At the HSE level, a Si atom (bonded to 3 Si at 2.31 to 2.33 Å; 0.0 Å from the defect's centre; 1.3 Å into the Si from the interface) at a Si dangling bond (backed by three Si, a centre of the Pb family) (charge +1; 1.3 Å into the Si from the interface) in a stack of nitrided SiO2/Si(110) (remark: one small model of the interface) shows a ground-state intrinsic atomic orbital charge q_IAO of Si of 0.13 e. At the r2SCAN+rVV10 level, isolated Ga atom on defective free-standing ML 1H-MoS2 (one V_S, upper S sublayer) (where it lands from above) (remark: this method missed its lab check) shows a signed height from the midplane of the layer, positive above of 2.64 angstrom. According to PBEsol on r2SCAN+rVV10 geometries, a free-standing (100) slab of polar orthorhombic (Pca21) HfO2 with 6 cation layers (polar axis c, 1×2 cell, bare, doped with 2 Gd for Hf and 1 O vacancy per 51 Å² cell, dopants in the second cation layer) (remark: not checked against measurements) has a solution energy relative to bixbyite Gd2O3 and monoclinic HfO2 of 0.463 eV per Gd and a change in vacuum-level offset upon doping (face nearer the dopants minus far face) of -0.51 eV. At the r2SCAN+rVV10 level, the reaction Hf(CO)* + CO(g) → Hf(CO)2* at a top Hf atom (originally bonded to 6 F) on amorphous form of HfF4 (1.39 nm² cell) (remark: not checked against measurements; a state may be metastable; one site of one small amorphous model) shows a ligand uptake energy (negative = exothermic) of -0.14 eV. According to HSE06 on r2SCAN geometries, an O atom (bonded to 3 In and 1 Ga; 3.39 Å from the defect) at an O vacancy holding two H (charge +2; as one H on metal and a hydroxyl; the missing O was bonded to 3 In and 1 Zn; nearest metals In at 2.1 Å, In at 2.1 Å, In at 2.6 Å, Zn at 2.7 Å and In at 3.6 Å) in In-Ga-Zn oxide (amorphous, 5:1:3 metal atomic ratio) (remark: such values missed their lab check; a learned potential made the glass; includes a lasting rearrangement of the glass) has a ¹⁷O NMR quadrupolar coupling parameter C_Q of 3.09 MHz. According to r2SCAN+rVV10, a free-standing (001) film of 6 cation layers cut from polar orthorhombic (Pca21) ZrO2 (polar axis c, with 3 H2O taken up on each face per 27 Å² cell, faces named by its polarization as cut) (remark: not checked against measurements; the film left that phase as it relaxed, and what it became depends on the search) has a cation interlayer distance d_1,2, counted from the positive polar face of 2.776 angstrom, a cation interlayer distance d_2,3, counted from the positive polar face of 2.362 angstrom, a cation interlayer distance d_3,4, counted from the positive polar face of 2.806 angstrom, a cation interlayer distance d_4,5, counted from the positive polar face of 2.364 angstrom and a cation interlayer distance d_5,6, counted from the positive polar face of 2.774 angstrom. At the r2SCAN+rVV10 level, the reaction 1/2 Br2(g) → Br(surface) on initially unpassivated RuAl(110) with bromine adsorbed to an areal density of 4.0 atoms/nm² (1.00 nm² cell) (remark: this method missed its lab check; r2SCAN+rVV10's magnetism here may be an artefact) shows a coverage-averaged reaction energy, 0 → this coverage of -2.42 eV and a mean differential reaction energy over the coverage step from 1.0 per nm² to this coverage of -2.44 eV. At the LAK on r2SCAN geometries level, a Ga atom (neighbours O at 1.83, 1.86 and 1.92 Å; H at 1.56 Å; nearest metal Zn at 2.85 Å; 1.56 Å from the defect) at interstitial H (charge -1; as H on metal; nearest metals Ga at 1.6 Å, Zn at 2.6 Å, Zn at 2.9 Å, Zn at 3.0 Å and Zn at 3.0 Å) in In-Ga-Zn oxide (amorphous, 1:1:4 metal atomic ratio) (remark: such values missed their lab check; a learned potential made the glass; usually not the lowest form at this charge) shows a ⁷¹Ga NMR quadrupolar coupling parameter C_Q of 22.0 MHz and an electric-field-gradient (EFG) asymmetry η of 0.66. According to r2SCAN+rVV10, the reaction MoOCl4 → MoOCl3* + Cl* (opening one of the surface's Si-O bonds) on amorphous SiO2 with 4.1 Si-CH3 per nm² (1.45 nm² cell) (remark: not checked against measurements; may include the release of crowding strain; one patch of a glass that a learned potential made; the slab may have a lower form) has a ΔE, separated reactants → adsorbed products of 0.37 eV. At the ωB97M-V//ωB97X-D3(BJ) level, the breakup of the free Hf(CF3)Cl3⁻ ion into separated HfCl3 and CF3⁻ fragments (remark: not checked against measurements) shows an energy change on dissociation at 0 K of 2.99 eV. According to r²SCAN, B at the Rh Σ3 (111)[1-10] symmetric tilt GB (fcc) (substituting for Rh 0.7 Å from the boundary plane, one solute atom per 0.75 nm²) (remark: this method missed its lab check; the solute relaxes over 1 Å off that site) has an E_seg relative to an interstitial site in bulk Rh (negative if bound) of 1.21 eV. According to ωB97M-V//ωB97X-D3(BJ), the gas-phase dissociative ionization e⁻ + HfHCl2 → HfHCl⁺ + Cl + 2 e⁻ (remark: not checked against measurements) has a thermochemical threshold Eth(0 K) of 12.58 eV. At the r²SCAN level, the Al adatom on Au-terminated fluorite AuAl2(100) (ideal cut, lowest-energy termination) (remark: this method missed its lab check on pure metals' adatoms; its lowest form is 2 × Al vacancy plus 3 × Al adatom; may not be converged with the cell's size; this ideal face wouldn't be stable in equilibrium) shows a migration barrier of 0.83 eV and a saddle-point energy relative to the unreconstructed defect of 0.05 eV. At the r²SCAN level, an O atom (bonded to 2 Ga and 1 Zn; 2.18 Å from the defect) at interstitial H (charge +1; as a hydroxyl; nearest metals Ga at 2.5 Å, In at 2.6 Å, In at 2.8 Å, Zn at 2.8 Å and Ga at 2.8 Å) in amorphous-phase InGaZnO4 (remark: not checked against measurements; a learned potential made the glass; without the cell's charged background, about 0.2 eV higher per unit of positive charge; with the core hole its sign may differ) shows an initial-state oxygen 1s core-electron binding energy minus its mean value in the film without defects of 0.23 eV and an initial-state oxygen 1s core-electron binding energy minus that of the same atom without the defect of 0.21 eV. At the PBE0-D3(BJ) level, gaseous CrCl4 shows a Cr-Cl bond distance, center to ligand of 2.097 angstrom, an IAO charge on the central Cr of 1.20 e and a Bader partial charge on the Cr centre of 1.72 e. At the RPBE//rev-vdW-DF2 level, the reaction CH2NC* → CH2* + CN* on Si-terminated MnP-type RhSi(011) (axes b < a < c) (remark: not checked against measurements) shows a reaction energy for separately adsorbed reactants and products of -0.08 eV.